| formula | system | theory | remark | log10(k_des/s⁻¹) at 200 °C | log10(k_des/s⁻¹) at 300 °C | log10(k_des/s⁻¹) at 400 °C |
|---|---|---|---|---|---|---|
| CH2NH* on Al/Cu-terminated θ-CuAl2(101) | - | detailed balance with unit sticking on r2SCAN+rVV10//rev-vdW-DF2 | the same calculation in rev-vdW-DF2 missed its lab check on binding energies | -1.4 | 2.0 | 4.3 |
| AlHCl2/RuAl(110) with mixed Al/Ru termination | - | detailed balance with unit sticking on RPBE//rev-vdW-DF2 | the same calculation in rev-vdW-DF2 missed its lab check on binding energies; some starts fell apart, so it may be short-lived | -5.3 | -1.5 | 1.1 |
| AlH2(hfac) adsorbed on Al/Cu-terminated η2-CuAl(001) (axes b < c < a) | hfac: hexafluoroacetylacetonate | detailed balance with unit sticking on r2SCAN+rVV10//rev-vdW-DF2 | the same calculation in rev-vdW-DF2 missed its lab check on binding energies | -19.5 | -12.7 | -7.9 |